First-principles data

cyclo[CH(SiCl₂)CHCHCHCH]* → (Cp)* + SiCl₂* on RhSi(011) (Si termination, structure type MnP, b < a < c); optB88-vdW//rev-vdW-DF2 (remark: the same calculation in rev-vdW-DF2 missed its lab check); activation energy (E_a) relative to the adsorbed reactant state: 0.94 eV